DFT results

PBEsol (partly with r²SCAN force constants) + T-matrix predicts that a Sb-on-Si substitution (Sb_{Si}) in zinc-blende SiC (charge +1) (remark: not checked against measurements; the defect's scattering is probably a little low; a charged defect's resonance can depend on the cell's size; from a small supercell, whose images affect the defect strongly) has a lowest resonant phonon-scattering frequency (sharp or broad, from the scattering phase shifts) of 4.7 THz.